{"formula": "Mo1 O6 Pa1 Tb1", "sg": "P4_2nm", "xc": "r²SCAN", "net magnetic moment excluding 4f moments [μB per formula unit]": 2, "magnetization excluding 4f moments [T]": 0.19}